DFT results

compound  symmetry  system  theory  remark  result
monoclinic Sc$_{4}$GeO$_{8}$  No. 12  (110) facet, 8.9 Å thick  HSE06  -  CBM depth below vacuum 1.47 eV
tetragonal Cs$_{2}$AgAuCl$_{2}$Br$_{4}$  No. 139  (100) facet, 7.5 Å thick  PBEsol  -  surface energy per unit area 0.14 J/m²
tetragonal Sr$_{2}$PtZn$_{3}$Ga$_{4}$  No. 115  neutral V$_\text{Sr}$ defect, supercell size: 30 atoms, reference: pure elements  SevenNet-0 (machine-learned potential)  -  formation enthalpy 2.49 eV
tetragonal InAl$_{5}$  No. 123  -  HSE06  -  near-Fermi-level density of states (DOS, window half-width ≈ 0.2 eV) 0.369 states/eV per atom
tetragonal TiMn$_{3}$Ir$_{2}$Al$_{2}$  No. 115  W$_\text{Ti}$ defect, 1 in every 4 substituted  LDA  doubtful: it includes the strain energy of another functional's geometry  substitutional energy 1.28 eV
vanadium aluminum carbide MAX phase  No. 194  Ir$_\text{V}$ defect, 1 in every 16 substituted  PBEsol  -  near-Fermi-level density of states (DOS, window half-width ≈ 0.4 eV) 0.570 states/eV per atom
Fr2NiCl6  Fm-3m  (110) surface, 3.6 Å film  HSE06  -  computed lowest direct band-gap energy E$_{dir}$ 2.305 eV
rhombohedral scandium(III) telluride  No. 148  (11$\bar{2}$0) facet, 3.5 Å thick  HSE06  -  surface energy per unit area 0.60 J/m²